| compound | space group | functional | density [g/cm³] | energy above competing phases [meV/atom] |
|---|---|---|---|---|
| BiLuCl$_6$ | C2 | PBEsol | 3.82 | -1 |